Relaxed structures from a DFT study of Zn on Hf's site near the interface of amorphous HfO2 on amorphous InGa3Zn2O8

They can include metastable forms and reference structures, such as a clean host or a free molecule. Learned potentials proposed many of the starting structures, and made any amorphous part.

A periodic cell (Ga30Hf39In10O160Zn21, charge +1, net moment 1 μB), relaxed in r2SCAN:
260
Lattice="11 0 0 0 11 0 0 0 25.96" pbc="T T T"
O 8.29 1.453 0.008
Ga 0.912 4.755 0.126
O 6.181 8.439 0.063
O 0.805 1.289 0.392
O 4.207 0.002 0.626
Ga 1.754 9.412 0.558
O 4.503 5.757 0.713
O 3.348 8.461 0.842
Zn 4.758 1.85 0.93
O 10.281 5.801 0.916
O 0.384 8.159 0.917
In 9.753 2.488 1.155
O 7.714 9.961 1.305
O 1.833 5.469 1.612
Zn 7.29 0.847 1.654
O 7.171 5.84 1.696
Zn 7.043 7.95 1.774
In 9.803 9.764 1.824
Zn 5.695 4.556 2.02
Ga 4.49 9.792 2.018
O 1.081 10.386 2.007
O 6.216 2.612 2.124
Ga 1.485 1.269 2.231
O 3.203 2.042 2.225
Ga 0.533 6.739 2.234
O 8.944 7.749 2.35
O 0.594 2.978 2.369
In 3.487 6.755 2.396
O 9.394 0.829 2.462
Ga 8.886 5.633 2.538
O 8.911 3.742 2.614
Zn 2.661 3.852 2.688
O 5.204 8.085 2.823
O 5.802 0.063 2.946
O 1.752 7.812 3.123
O 4.256 4.915 3.365
O 10.608 5.792 3.532
O 3.39 10.155 3.478
Zn 7.52 2.856 3.614
Zn 4.12 1.007 3.714
Ga 1.565 9.613 3.736
Ga 0.157 4.056 3.869
O 10.294 9.6 3.983
O 1.196 0.744 4.117
O 8.202 6.024 4.318
Ga 6.746 10.635 4.449
In 10.094 0.76 4.496
O 1.904 4.265 4.534
In 9.023 7.949 4.508
Ga 5.399 7.865 4.69
O 7.061 8.865 4.684
O 8.023 0.957 4.921
O 3.477 6.903 4.888
O 10.269 2.939 5.029
O 6.622 3.525 5.135
Ga 3.471 5.052 5.15
O 3.704 1.956 5.279
Ga 7.209 5.176 5.556
O 1.62 9.285 5.59
O 5.885 6.421 5.699
O 5.874 0.225 5.97
In 1.915 1.258 6.033
Zn 5.058 2.906 6.184
Ga 2.76 8.006 6.152
O 4.569 8.684 6.361
O 9.719 7.901 6.47
O 10.806 0.316 6.563
Ga 7.45 1.115 6.743
Zn 0.009 9.311 6.672
Ga 10.439 3.388 6.794
O 4.058 4.524 6.844
Ga 4.737 10.379 7.107
O 1.054 2.656 7.327
O 10.524 5.136 7.29
O 7.918 5.188 7.288
O 3.028 0.01 7.401
Zn 5.652 7.215 7.397
O 6.296 2.306 7.591
O 9.073 2.309 7.558
Ga 9.118 6.601 7.62
O 2.026 7.417 7.726
O 8.288 10.757 7.779
Ga 9.911 0.62 8.2
O 7.388 7.64 8.232
Zn 0.927 5.858 8.273
O 5.747 10.416 8.643
In 7.689 3.599 8.677
O 0.393 9.803 8.658
Ga 4.199 4.657 8.78
Ga 7.447 9.414 8.844
O 4.545 6.647 8.883
Ga 2.188 10.325 8.899
Zn 1.764 2.637 9.031
Zn 5.451 1.546 9.19
O 3.781 2.842 9.156
O 10.197 6.882 9.215
Ga 2.849 7.375 9.454
O 6.004 4.611 9.598
O 2.372 5.442 9.593
O 3.451 9.166 9.589
O 1.949 0.761 9.98
O 9.904 1.004 10.032
Ga 10.721 8.671 10.004
O 7.16 2.032 10.09
O 8.948 9.321 10.109
In 6.329 6.638 10.171
O 8.859 4.145 10.446
O 6.434 8.827 10.477
O 1.336 7.816 10.603
Ga 4.883 9.894 10.618
Ga 9.555 5.856 10.683
O 4.842 0.722 10.802
O 1.164 3.128 10.779
Ga 8.307 0.919 11.012
Zn 0.479 0.427 11.139
In 3.287 2.008 11.232
O 8.148 6.851 11.191
Ga 1.85 4.811 11.418
Zn 7.213 3.473 11.551
O 3.554 4.043 11.687
O 10.974 5.302 11.691
Ga 7.971 8.799 11.671
O 0.068 9.59 11.85
O 5.068 6.724 11.858
In 10.273 3.133 12.033
O 7.713 10.661 12.211
O 4.579 9.448 12.385
O 8.333 2.096 12.496
Ga 4.735 5.093 12.528
Ga 1.124 8.034 12.493
O 10.972 1.279 12.815
O 2.102 6.315 12.822
O 2.811 0.929 12.939
O 6.24 4.157 12.97
Zn 5.692 8.076 13.17
O 1.276 3.702 13.35
O 10.58 7.396 13.405
O 7.593 8.228 13.369
Zn 10.355 10.402 13.462
Zn 3.451 10.215 13.643
O 9.699 4.186 13.819
Hf 0.244 5.507 13.88
O 2.117 8.627 14.034
Hf 7.401 0.805 14.089
Hf 1.55 1.918 14.122
O 4.297 5.26 14.372
Zn 8.93 7.45 14.553
O 5.715 2.03 14.697
Hf 3.168 6.93 14.715
O 8.908 10.666 14.732
O 4.912 7.965 14.938
Hf 5.732 4.021 15.041
O 0.527 10.8 15.039
O 8.452 2.13 15.332
O 6.111 10.618 15.264
O 1.651 5.678 15.371
O 3.02 2.439 15.505
O 3.289 10.579 15.537
O 7.323 5.063 15.592
O 10.059 5.949 15.617
O 0.39 2.188 15.778
Hf 9.122 4.081 15.82
Hf 9.927 0.845 16.104
Hf 4.59 0.996 16.115
O 7.93 7.881 16.152
Hf 1.551 9.467 16.161
Hf 6.147 8.868 16.428
O 2.693 7.691 16.599
O 10.977 8.112 16.694
O 5.39 3.946 17.02
O 10.948 4.124 17.062
Hf 0.671 6.211 17.087
Hf 1.819 2.993 17.167
O 5.454 7.2 17.538
O 10.11 10.384 17.497
O 5.951 1.221 17.607
O 8.422 4.28 17.731
Hf 9.121 8.493 17.737
Hf 6.835 5.644 17.794
O 9.506 1.84 17.872
O 3.491 1.87 17.894
O 4.923 9.736 17.923
O 7.479 9.702 17.892
O 2.124 10.092 17.904
O 2.175 4.836 18.016
Hf 3.657 8.104 18.45
O 1.039 1.795 18.59
O 8.219 6.855 18.687
Hf 5.271 2.856 18.8
Hf 10.04 3.659 18.906
O 10.73 5.775 18.907
O 1.633 7.524 18.99
Hf 10.036 0.425 19.249
Hf 6.387 10.944 19.201
Hf 2.68 0.492 19.327
O 6.05 4.791 19.405
O 10.111 8.44 19.539
O 3.829 6.487 19.682
O 6.911 2.117 19.801
Hf 1.769 5.629 19.923
O 4.638 0.94 19.98
O 3.231 9.445 20.11
O 8.329 10.8 20.125
O 0.737 10.814 20.198
O 0.719 3.906 20.318
O 8.859 4.547 20.298
O 9.831 2.094 20.442
O 4.17 3.454 20.427
Hf 9.447 6.508 20.459
Hf 0.927 8.788 20.523
O 6.083 9.741 20.92
O 2.404 1.562 21.14
Hf 4.743 5.324 21.164
Hf 7.627 3.244 21.297
O 0.387 6.779 21.272
O 8.027 7.664 21.338
Hf 0.584 2.24 21.468
O 2.654 5.587 21.74
Hf 8.068 9.616 21.802
Hf 4.326 8.99 21.915
O 10.247 9.397 21.936
Hf 4.241 2.048 22.018
O 6.647 4.916 21.967
O 5.244 7.172 22.047
O 2.256 8.424 22.137
O 4.524 10.989 22.449
O 6.256 2.187 22.536
O 9.143 5.712 22.582
O 8.75 2.744 22.921
O 4.259 3.991 22.908
Hf 7.224 6.665 22.983
O 0.373 0.908 23.144
O 0.605 3.396 23.095
Hf 1.608 6.742 23.066
O 7.03 8.733 23.43
O 8.635 10.716 23.473
Hf 9.771 4.256 23.808
Hf 10.62 10.135 23.75
O 3.276 1.571 23.905
O 0.388 8.202 24.027
O 4.135 9.027 24.011
Hf 7.146 2.243 24.436
O 3.074 6.352 24.403
O 0.3 5.74 24.498
O 5.781 6.017 24.47
Hf 1.419 2.001 24.565
Zn 4.313 10.936 24.579
O 6.265 0.378 24.81
Hf 4.172 4.516 24.798
O 8.364 6.875 24.806
O 8.103 4.042 24.981
Hf 7.494 9.846 25.114
O 1.389 10.513 25.087
Hf 4.55 7.554 25.277
O 5.464 3.046 25.41
O 2.385 3.725 25.413
Hf 10.187 7.327 25.402
O 10.759 3.361 25.511
O 9.568 9.407 25.49
Zn 7.235 5.551 25.781

A periodic cell (Ga30Hf39In10O160Zn21, charge +2), relaxed in r2SCAN:
260
Lattice="11 0 0 0 11 0 0 0 25.96" pbc="T T T"
O 8.269 1.469 0.023
Ga 0.899 4.767 0.14
O 6.178 8.453 0.079
O 0.705 1.385 0.481
Ga 1.746 9.441 0.489
O 4.183 0.023 0.563
O 4.497 5.752 0.724
O 3.346 8.482 0.846
Zn 4.736 1.875 0.903
O 10.262 5.811 0.937
O 0.399 8.16 0.897
In 9.793 2.471 1.17
O 7.712 9.984 1.299
Zn 7.272 0.857 1.645
O 1.829 5.497 1.617
O 7.168 5.843 1.692
Zn 7.049 7.959 1.769
In 9.821 9.782 1.809
Zn 5.69 4.56 2.028
Ga 4.472 9.782 1.975
O 1.085 10.391 1.971
O 6.215 2.604 2.127
Ga 1.472 1.288 2.221
O 3.208 2.044 2.205
Ga 0.531 6.761 2.232
O 8.933 7.774 2.33
O 0.639 3.05 2.429
In 3.479 6.763 2.41
O 9.374 0.83 2.474
Ga 8.89 5.625 2.523
O 8.909 3.736 2.602
Zn 2.629 3.856 2.708
O 5.205 8.088 2.815
O 5.796 0.061 2.914
O 1.746 7.824 3.136
O 4.244 4.898 3.365
O 3.382 10.178 3.431
O 10.599 5.831 3.546
Zn 7.537 2.847 3.621
Zn 4.119 1.013 3.698
Ga 1.55 9.629 3.714
Ga 0.161 4.104 3.92
O 10.315 9.597 3.967
O 1.19 0.748 4.098
O 8.188 6.028 4.296
Ga 6.742 10.639 4.43
In 10.091 0.764 4.498
In 9.04 7.943 4.494
O 1.907 4.3 4.578
Ga 5.417 7.869 4.682
O 7.074 8.871 4.664
O 8.016 0.964 4.911
O 3.489 6.915 4.87
O 10.258 2.955 5.035
O 6.62 3.522 5.132
Ga 3.49 5.069 5.163
O 3.696 1.951 5.268
Ga 7.213 5.176 5.547
O 1.641 9.317 5.579
O 5.883 6.418 5.689
O 5.87 0.229 5.954
In 1.91 1.232 6.028
Ga 2.769 8.021 6.135
Zn 5.055 2.897 6.174
O 4.581 8.687 6.352
O 10.803 0.308 6.549
O 9.731 7.894 6.458
Ga 7.45 1.11 6.738
Zn 0.023 9.302 6.661
Ga 10.438 3.379 6.806
O 4.078 4.519 6.847
Ga 4.744 10.38 7.103
O 1.05 2.631 7.328
O 10.528 5.129 7.292
O 7.923 5.186 7.278
O 3.038 0.015 7.404
Zn 5.656 7.21 7.392
O 6.287 2.3 7.59
O 9.065 2.3 7.556
Ga 9.122 6.6 7.615
O 2.036 7.421 7.709
O 8.29 10.749 7.767
Ga 9.913 0.608 8.195
O 7.394 7.637 8.226
Zn 0.936 5.862 8.256
O 5.755 10.426 8.64
In 7.691 3.601 8.671
O 0.397 9.806 8.651
Ga 4.208 4.655 8.783
Ga 7.453 9.411 8.838
O 4.554 6.647 8.882
Ga 2.195 10.325 8.899
Zn 1.772 2.628 9.026
Zn 5.454 1.544 9.19
O 3.789 2.836 9.16
O 10.199 6.881 9.21
Ga 2.855 7.376 9.442
O 6.012 4.609 9.6
O 2.379 5.442 9.581
O 3.46 9.166 9.586
O 1.954 0.757 9.985
O 9.905 1.001 10.025
Ga 10.725 8.667 9.995
O 7.158 2.029 10.087
O 8.953 9.322 10.104
In 6.335 6.638 10.171
O 8.859 4.143 10.443
O 6.438 8.826 10.473
O 1.342 7.815 10.596
Ga 4.889 9.891 10.618
Ga 9.56 5.854 10.679
O 4.842 0.723 10.796
O 1.179 3.127 10.776
Ga 8.311 0.914 11.007
Zn 0.475 0.414 11.13
In 3.283 2.01 11.239
O 8.155 6.853 11.194
Ga 1.858 4.817 11.404
Zn 7.22 3.475 11.55
O 3.56 4.048 11.68
O 10.979 5.293 11.686
Ga 7.979 8.799 11.667
O 5.083 6.72 11.866
O 0.066 9.579 11.85
In 10.282 3.128 12.029
O 7.713 10.659 12.209
O 4.591 9.449 12.389
O 8.337 2.093 12.489
Ga 4.742 5.088 12.533
Ga 1.124 8.027 12.489
O 10.976 1.27 12.806
O 2.104 6.31 12.819
O 2.824 0.925 12.948
O 6.243 4.145 12.974
Zn 5.7 8.075 13.171
O 1.279 3.687 13.352
O 10.581 7.385 13.406
O 7.602 8.237 13.373
Zn 10.359 10.398 13.462
Zn 3.453 10.21 13.64
O 9.701 4.177 13.82
Hf 0.249 5.494 13.877
O 2.119 8.621 14.032
Hf 7.4 0.8 14.089
Hf 1.542 1.903 14.126
O 4.301 5.252 14.377
Zn 8.937 7.441 14.556
O 5.71 2.021 14.707
Hf 3.169 6.923 14.715
O 8.911 10.663 14.73
O 4.92 7.958 14.937
Hf 5.738 4.014 15.046
O 0.535 10.804 15.04
O 8.444 2.123 15.332
O 6.114 10.613 15.268
O 1.655 5.67 15.37
O 3.009 2.412 15.522
O 3.294 10.561 15.535
O 7.329 5.056 15.597
O 10.063 5.94 15.617
O 0.372 2.197 15.772
Hf 9.128 4.068 15.823
Hf 9.924 0.84 16.106
Hf 4.588 0.984 16.122
O 7.937 7.869 16.155
Hf 1.55 9.46 16.164
Hf 6.154 8.862 16.425
O 2.694 7.686 16.597
O 10.98 8.104 16.696
O 5.396 3.942 17.028
O 10.948 4.12 17.07
Hf 0.672 6.201 17.086
Hf 1.812 2.982 17.171
O 5.451 7.197 17.54
O 10.126 10.379 17.498
O 5.939 1.212 17.623
O 8.424 4.278 17.737
Hf 9.13 8.489 17.744
Hf 6.841 5.642 17.793
O 9.503 1.838 17.872
O 3.492 1.872 17.918
O 4.931 9.732 17.916
O 7.487 9.698 17.886
O 2.149 10.073 17.907
O 2.176 4.826 18.016
Hf 3.657 8.11 18.445
O 1.031 1.769 18.578
O 8.22 6.853 18.692
Hf 5.269 2.856 18.807
Hf 10.037 3.656 18.915
O 10.734 5.77 18.912
O 1.643 7.516 19.001
Hf 10.058 0.43 19.247
Hf 6.402 10.93 19.21
Hf 2.674 0.481 19.338
O 6.053 4.79 19.412
O 10.118 8.427 19.544
O 3.833 6.466 19.672
O 6.904 2.102 19.811
Hf 1.766 5.614 19.919
O 4.63 0.907 20.012
O 3.245 9.433 20.119
O 8.348 10.798 20.116
O 0.753 10.797 20.194
O 0.722 3.897 20.319
O 8.857 4.543 20.309
O 9.84 2.092 20.447
O 4.186 3.438 20.444
Hf 9.451 6.507 20.465
Hf 0.934 8.779 20.539
O 6.112 9.72 20.903
O 2.392 1.567 21.149
Hf 4.749 5.32 21.171
Hf 7.618 3.241 21.3
O 0.393 6.766 21.28
O 8.037 7.665 21.345
Hf 0.578 2.248 21.502
O 2.67 5.591 21.736
Hf 8.085 9.62 21.794
Hf 4.353 9.029 21.918
O 10.262 9.406 21.928
Hf 4.223 2.025 22.042
O 6.645 4.915 21.977
O 5.243 7.176 22.039
O 2.262 8.422 22.151
O 6.24 2.194 22.548
O 4.449 10.997 22.525
O 9.139 5.728 22.587
O 8.742 2.745 22.919
O 4.25 3.994 22.915
Hf 7.212 6.674 22.983
O 0.601 3.409 23.116
Hf 1.603 6.747 23.072
O 0.336 0.931 23.165
O 7.015 8.743 23.422
O 8.633 10.713 23.474
Hf 9.771 4.261 23.801
Hf 10.646 10.125 23.759
O 3.261 1.641 23.983
O 0.348 8.173 24.004
O 4.16 9 24.026
Hf 7.139 2.255 24.434
O 3.064 6.348 24.418
O 0.293 5.747 24.515
O 5.768 6.017 24.473
Zn 4.281 10.935 24.514
Hf 1.368 1.964 24.636
O 6.249 0.382 24.824
Hf 4.136 4.506 24.81
O 8.341 6.892 24.813
O 8.082 4.052 24.962
O 1.426 10.477 24.981
Hf 7.496 9.849 25.093
Hf 4.55 7.536 25.298
O 5.462 3.064 25.416
O 2.357 3.723 25.443
Hf 10.172 7.327 25.408
O 10.713 3.405 25.51
O 9.569 9.417 25.495
Zn 7.22 5.547 25.777

A periodic cell (Ga30Hf39In10O160Zn21, charge +3, net moment 1 μB), relaxed in r2SCAN:
260
Lattice="11 0 0 0 11 0 0 0 25.96" pbc="T T T"
O 8.266 1.433 0.046
Ga 0.923 4.747 0.138
O 6.218 8.437 0.072
O 0.801 1.287 0.405
O 4.231 0.003 0.621
Ga 1.764 9.408 0.562
O 4.51 5.755 0.699
O 3.362 8.46 0.833
Zn 4.74 1.861 0.926
O 10.279 5.798 0.926
O 0.383 8.161 0.931
In 9.762 2.477 1.174
O 7.692 9.995 1.292
O 1.844 5.468 1.613
Zn 7.253 0.863 1.664
O 7.18 5.837 1.686
Zn 7.04 7.915 1.772
In 9.829 9.759 1.829
Zn 5.712 4.551 2.038
Ga 4.499 9.791 2.014
O 1.099 10.386 2.01
O 6.223 2.599 2.13
Ga 1.492 1.271 2.245
O 3.209 2.045 2.226
Ga 0.552 6.735 2.244
O 8.912 7.782 2.33
O 0.594 2.979 2.38
In 3.502 6.755 2.399
O 9.38 0.804 2.462
Ga 8.893 5.611 2.541
O 8.89 3.726 2.609
Zn 2.676 3.854 2.7
O 5.219 8.088 2.813
O 5.827 0.071 2.944
O 1.771 7.817 3.118
O 4.274 4.92 3.363
O 10.606 5.794 3.53
O 3.414 10.16 3.478
Zn 4.13 1.011 3.721
Zn 7.536 2.833 3.651
Ga 1.583 9.617 3.74
Ga 0.177 4.062 3.889
O 10.295 9.588 3.978
O 1.199 0.739 4.118
O 8.192 6.029 4.301
In 10.096 0.751 4.505
O 1.921 4.286 4.532
In 9.016 7.95 4.512
Ga 6.752 10.641 4.467
Ga 5.399 7.873 4.693
O 7.06 8.871 4.683
O 8.022 0.976 4.919
O 3.489 6.915 4.88
O 10.272 2.94 5.027
O 6.614 3.528 5.142
Ga 3.492 5.066 5.158
O 3.699 1.961 5.277
Ga 7.208 5.18 5.553
O 1.627 9.29 5.588
O 5.884 6.423 5.694
O 5.876 0.237 5.979
In 1.913 1.254 6.039
Zn 5.05 2.905 6.192
Ga 2.767 8.011 6.154
O 4.574 8.69 6.366
O 9.715 7.9 6.469
O 10.801 0.311 6.558
Zn 0.013 9.304 6.669
Ga 7.457 1.132 6.753
Ga 10.431 3.383 6.798
O 4.061 4.527 6.852
Ga 4.734 10.386 7.111
O 1.047 2.651 7.328
O 10.515 5.132 7.287
O 7.91 5.192 7.287
O 3.025 0.014 7.405
Zn 5.648 7.208 7.397
O 6.284 2.312 7.604
O 9.06 2.304 7.556
Ga 9.113 6.602 7.62
O 2.021 7.422 7.721
O 8.28 10.758 7.78
Ga 9.912 0.607 8.204
O 7.38 7.642 8.235
Zn 0.925 5.857 8.255
In 7.685 3.608 8.679
O 0.379 9.815 8.655
O 5.734 10.438 8.661
Ga 4.198 4.657 8.79
Ga 7.447 9.415 8.843
O 4.542 6.647 8.889
Ga 2.179 10.326 8.899
Zn 1.756 2.627 9.03
Zn 5.447 1.553 9.199
O 3.787 2.829 9.161
O 10.186 6.882 9.215
Ga 2.841 7.375 9.449
O 6.002 4.611 9.618
O 2.367 5.441 9.58
O 3.444 9.168 9.589
O 1.949 0.758 9.988
O 9.9 1.013 10.034
Ga 10.71 8.67 9.995
O 7.146 2.031 10.092
O 8.941 9.325 10.106
In 6.325 6.644 10.172
O 8.847 4.145 10.453
O 6.428 8.828 10.479
O 1.327 7.82 10.598
Ga 4.883 9.896 10.591
Ga 9.546 5.858 10.682
O 4.851 0.729 10.822
O 1.171 3.128 10.781
Ga 8.301 0.915 11.006
Zn 0.474 0.422 11.143
In 3.276 2.021 11.234
O 8.142 6.855 11.206
Ga 1.847 4.823 11.398
Zn 7.201 3.484 11.555
O 3.55 4.06 11.674
O 10.969 5.295 11.683
Ga 7.968 8.799 11.67
O 0.045 9.587 11.847
O 5.064 6.738 11.869
In 10.268 3.125 12.016
O 7.718 10.658 12.212
O 4.583 9.48 12.382
O 8.316 2.095 12.493
Ga 4.731 5.099 12.528
Ga 1.098 8.038 12.486
O 10.964 1.28 12.821
O 2.087 6.323 12.816
O 2.81 0.935 12.935
O 6.217 4.138 12.986
Zn 5.68 8.088 13.164
O 1.274 3.699 13.357
O 10.561 7.391 13.406
O 7.575 8.241 13.379
Zn 10.306 10.406 13.443
Zn 3.417 10.217 13.633
O 9.685 4.178 13.809
Hf 0.231 5.498 13.86
O 2.094 8.632 14.03
Hf 7.386 0.828 14.074
Hf 1.552 1.921 14.119
O 4.27 5.259 14.367
Zn 8.915 7.454 14.553
O 5.697 2.016 14.729
Hf 3.147 6.929 14.699
O 8.865 10.666 14.736
O 4.9 7.963 14.937
O 0.466 10.761 15.03
Hf 5.68 4.006 15.05
O 6.087 10.612 15.247
O 8.446 2.136 15.324
O 1.638 5.674 15.356
O 3.026 2.437 15.52
O 3.224 10.588 15.527
O 7.28 5.066 15.585
O 10.042 5.941 15.607
O 0.411 2.138 15.794
Hf 9.075 4.09 15.793
Hf 9.905 0.834 16.094
Hf 4.584 0.944 16.144
Hf 1.511 9.46 16.143
O 7.912 7.846 16.176
Hf 6.15 8.889 16.393
O 2.66 7.697 16.583
O 10.956 8.088 16.722
O 5.371 4 17.043
O 10.919 4.1 17.047
Hf 0.634 6.177 17.046
Hf 1.809 2.957 17.163
O 10.111 10.376 17.498
O 5.974 1.266 17.61
O 5.408 7.273 17.586
O 8.389 4.296 17.726
Hf 6.823 5.682 17.768
Hf 9.107 8.489 17.757
O 4.879 9.854 17.802
O 9.492 1.835 17.87
O 3.487 1.859 17.911
O 7.456 9.703 17.892
O 2.15 10.014 17.923
O 2.157 4.814 18.006
Hf 3.628 8.248 18.372
O 1.029 1.742 18.591
O 8.216 6.854 18.699
Hf 5.269 2.877 18.79
Hf 9.998 3.65 18.886
O 10.742 5.764 18.909
O 1.71 7.503 19.076
Hf 10.077 0.434 19.234
Hf 6.424 10.994 19.2
Hf 2.695 0.48 19.34
O 6.007 4.862 19.402
O 10.129 8.414 19.548
O 3.912 6.496 19.623
O 6.92 2.141 19.805
Hf 1.721 5.558 19.89
O 4.655 0.949 19.989
O 3.297 9.456 20.115
O 8.362 10.804 20.112
O 0.758 10.798 20.215
O 0.695 3.878 20.324
O 8.84 4.545 20.286
O 4.169 3.46 20.422
O 9.812 2.093 20.452
Hf 9.453 6.493 20.469
Hf 0.924 8.777 20.55
O 6.115 9.755 20.905
O 2.407 1.564 21.134
Hf 4.814 5.288 21.194
Hf 7.686 3.202 21.321
O 0.392 6.742 21.299
O 8.05 7.657 21.345
Hf 0.575 2.21 21.485
O 2.753 5.717 21.627
Hf 8.091 9.613 21.784
Hf 4.374 8.996 21.914
O 10.271 9.376 21.95
Hf 4.247 2.042 22.011
O 6.686 4.882 21.987
O 5.282 7.165 22.019
O 2.268 8.449 22.148
O 4.541 10.994 22.45
O 6.265 2.196 22.542
O 9.154 5.684 22.583
O 4.247 4.008 22.895
O 8.781 2.71 22.956
Hf 7.248 6.657 22.984
O 0.627 3.391 23.095
Hf 1.615 6.774 23.068
O 0.378 0.902 23.154
O 7.035 8.732 23.415
O 8.653 10.709 23.462
Hf 9.792 4.246 23.824
Hf 10.638 10.126 23.763
O 3.287 1.572 23.901
O 0.418 8.196 24.048
O 4.175 9.021 24.009
Hf 7.139 2.239 24.438
O 3.095 6.354 24.377
O 0.317 5.736 24.507
O 5.798 6.016 24.463
Hf 1.432 1.991 24.577
Zn 4.317 10.934 24.575
O 6.275 0.375 24.791
Hf 4.174 4.516 24.805
O 8.379 6.866 24.8
O 8.123 4.019 25.002
Hf 7.506 9.847 25.075
O 1.401 10.516 25.093
Hf 4.567 7.547 25.279
O 5.467 3.045 25.406
O 2.396 3.719 25.417
Hf 10.197 7.315 25.416
O 10.771 3.35 25.523
O 9.569 9.404 25.497
Zn 7.246 5.534 25.773
